Computed values

Compound	Case	Functional	Remark	Electron-impact total ionization cross section (TICS) at 100 eV [Å²]	Electron-impact total ionization cross section (TICS) at 200 eV [Å²]	Electron-impact total ionization cross section (TICS) at 500 eV [Å²]	Electron-impact total ionization cross section (TICS) at 1000 eV [Å²]
gaseous SbCl5	name: antimony pentachloride	binary-encounter-Bethe (BEB) theory on Hartree-Fock orbitals with an ωB97M-V threshold	not checked against measurements	17.4	13.5	7.71	4.62
gaseous InCl3(py)	name: trichloro(pyridine)indium	binary-encounter-Bethe (BEB) theory on Hartree-Fock orbitals with an ωB97M-V threshold	not checked against measurements	22.9	18.4	11.0	6.71
gaseous AlMeF2	name: difluoro(methyl)aluminium	binary-encounter-Bethe (BEB) theory on Hartree-Fock orbitals with an ωB97M-V threshold	not checked against measurements	6.85	5.85	3.66	2.28
gaseous YCl3(NH3)	name: amminetrichloroyttrium	binary-encounter-Bethe (BEB) theory on Hartree-Fock orbitals with an ωB97M-V threshold	not checked against measurements; Hartree-Fock's electronic state may differ from DFT's	15.5	12.1	7.01	4.22